Computed values

HISS gives a Si dangling bond with mixed back-bonding (two O, one Si) near SiO$_{2}$-covered Si(111) (1.4 Å into the amorphous SiO2 from interface 1, total charge 0, reaction: Si-H + HF → Si-F + H2) (remark: one path at one site in one model; an end point may not be fully relaxed; the products have a lower arrangement; not checked against measurements) an energy of the final state relative to the neutral passivated site alone and HF in the gas of -0.91 eV.